Computed values

When the reaction IiPr → C9H15N2* + H* (by C-H scission, with the H going to the surface's N; IiPr = 1,3-diisopropylimidazol-2-ylidene) on clean TiN(100) (1.16 nm² of surface per supercell) is calculated with r²SCAN+rVV10 (remark: crowded by its periodic images), the atoms-in-molecules (AIM) charge of the reacting Ti atom at the transition state is 1.85 e, the atoms-in-molecules (AIM) charge of the reacting N atom at the transition state is -1.72 e, the atoms-in-molecules (AIM) charge of the reacting C atom at the transition state is 0.07 e and the atoms-in-molecules (AIM) charge of the reacting H atom at the transition state is 0.34 e.

We ran harmonic transition-state theory on optB88-vdW//rev-vdW-DF2 on CH$_2$CCH_ads → CHCCH_ads + H_ads on aluminum-terminated RuAl(100) (remark: the same calculation in rev-vdW-DF2 missed its lab check on barriers) and found that its log10 k$_f$(200 °C) in s⁻¹ is -2.3, its log10 k$_f$(300 °C) in s⁻¹ is 0.4, its log10 k$_f$(400 °C) in s⁻¹ is 2.3 and its log10 of the reverse rate constant in s⁻¹ at 300 °C, per site at unit coverages is 2.4.

When interstitial H in zinc-blende BP in F-43m (charge -1, no free-carrier scattering, 1e20 defects/cm³) is calculated with HSE06 (partly with r²SCAN force constants) + T-matrix and Boltzmann transport (remark: the same calculation in r2SCAN missed its lab check on dopants that give free carriers; from a small supercell, whose images affect the defect strongly), the κ$_{ph}$ at 300 K for a 20 nm phonon-boundary scattering length is 30.1 W/mK, the κ$_{ph}$ at 300 K for a 100 nm phonon-boundary scattering length is 76.1 W/mK and the κ$_{ph}$ at 300 K for a 1000 nm phonon-boundary scattering length is 168 W/mK.

We ran r²SCAN-D4//ωB97X-D3(BJ) on the H-loss channel forming CH$_2$I⁻ in DEA to gaseous CH$_3$I (remark: not checked against measurements) and found that its thermochemical threshold at 0 K is 3.13 eV.

When the gas-phase dissociative electron attachment e⁻ + Sb(OEt)2 → Sb(OEt) + OEt⁻ is calculated with ωB97M-V//ωB97X-D3(BJ) (remark: not checked against measurements), the thermochemical threshold at 0 K is 1.26 eV.

We ran r²SCAN+rVV10 on the antipolar Pbca phase of ZrO$_2$ with Dy substituted on 18.8% of the cation sites and 4.69% of the O sites vacant for charge compensation (relaxed lattice parameters and positions (zero stress), one Zr$_{26}$Dy$_6$O$_{61}$ SQS, no configurational averaging) (remark: not checked against measurements; the antipolar phase is strongly distorted; a more distorted form of the stress-free antipolar phase is lower) and found that its shortest pseudocubic lattice parameter is 5.103 Å, its median of the three pseudocubic lattice parameters is 5.162 Å and its largest pseudocubic lattice parameter is 5.260 Å.

When the CsCl-type IrAl(110) / Si-terminated fluorite NiSi2(111) junction (listed from the bottom up, strained by up to 1.6%, each crystal's close-packed rows turned from the last one's by 9°) is calculated with r²SCAN (remark: an idealized interface), the interlayer spacing (between the lower IrAl and the upper NiSi2) is 2.11 Å, the smallest nearest-neighbour Al–Si separation between the lower IrAl and upper NiSi$_2$ crystals is 2.41 Å, the smallest nearest-neighbour Al–Ni separation between the lower IrAl and upper NiSi$_2$ crystals is 2.80 Å, the smallest nearest-neighbour Ir–Si separation between the lower IrAl and upper NiSi$_2$ crystals is 2.32 Å and the smallest nearest-neighbour Ir–Ni separation between the lower IrAl and upper NiSi$_2$ crystals is 2.80 Å.

When the reaction Si-O + HF → Si-F + H-O of one molecule with one Si-O bond in amorphous SiO$_2$ network averaging 1/6 OH group per Si atom (model stoichiometry Si$_{36}$O$_{75}$H$_6$) (for one 1.61 Å Si–O bond chosen for its low-energy transition state, attacked Si coordinated by 4 O, leaving O by 2 Si, Si–O–Si angle 130°) is calculated with transition-state theory on r²SCAN+rVV10 (remark: not checked against measurements; the glass is a bond-switching model; the attacked bond doesn't fully break; no tunnelling or back reaction), the log10 of the frequency factor in s⁻¹ at 25 °C, zero-point term included is 13.0, the log10 of the first-order rate constant in s⁻¹ at 400 °C for a molecule adjacent to the bond is 5.1, the log10 per-bond rate (s⁻¹, equilibrated with 1 bar of gas, 400 °C) is 2.1, the log10 of the frequency factor in s⁻¹ at 400 °C, zero-point term included is 12.3, the log10 of the first-order rate constant in s⁻¹ at 900 °C for a molecule adjacent to the bond is 7.9 and the log10 per-bond rate (s⁻¹, equilibrated with 1 bar of gas, 900 °C) is 3.6.

When Ti on Si's site in 4H-SiC in P63mc (on the 2a site with 4 C neighbours at a mean 1.88 Å, with the pure elements as reservoirs) is calculated with r²SCAN with HSE06 band edges (remark: not checked against measurements), the formation energy for E$_F$ in the middle of the band gap is 0.91 eV and the most stable charge state with the Fermi level at midgap is 0.00 e.

We ran r²SCAN+rVV10 on the reaction Si-CH3 + H2O → Si-OH + CH4 of one molecule with one Si-CH3 bond in amorphous carbon-doped silicon oxide (SiCOH) with a methyl/Si molar ratio of one third (represented by Si$_{30}$C$_{10}$O$_{55}$H$_{30}$) (pre-reaction complex at one 1.83 Å Si–C bond chosen for a low-energy transition state, attacked Si bonded to 3 O and 1 C, leaving C bonded to 3 H and 1 Si at 109°, 111° and 113° to that bond) (remark: the glass is a bond-switching model) and found that its separation between the Si under attack and the departing C is 1.83 Å, its separation between the Si under attack and the incoming molecule's O is 5.20 Å, its internuclear distance r from the transferred H to the O of the attacking molecule is 0.97 Å and its distance between the leaving C and the transferred H is 4.15 Å.

When the etch step *Hf + *NH2 + HCl(g) + H2O(g) → *Hf-Cl + H2O(g) + NH3(g) (HCl turning NH2 into NH3, with H2O as the proton's relay) on aminated (001) monoclinic HfO$_2$ covered by 3.8 bridging NH$_2$ and 3.8 bridging OH per square nanometre (periodic surface cell, 1.06 nm² in area) is calculated with rev-vdW-DF2//r²SCAN+rVV10 (remark: not checked against measurements; the surface is metastable, as it has a lower form), the co-adsorption energy of both molecules before reaction (negative if bound) is -1.00 eV, the E$_{rxn}$, isolated reactants to isolated products is -0.22 eV, the energy of reaction at the most favorable site found, from isolated reactants to desorbed products is -0.54 eV and the reaction energy with products still adsorbed, relative to the separated reactants is -1.62 eV.

When the gas-phase ion-pair formation e⁻ + ZnEt(OSiH3) → Zn(OSiH3)⁻ + C2H5⁺ + e⁻ is calculated with ωB97M-V//ωB97X-D3(BJ) (remark: not checked against measurements), the thermochemical threshold at 0 K is 8.90 eV.